DFT results

monoclinic GaAl3PN2As [Pm] by rMS-RPBEl -> energy of mixing from GaAl3N3As and GaAl3P3As in the Pm structure 10.44 meV/atom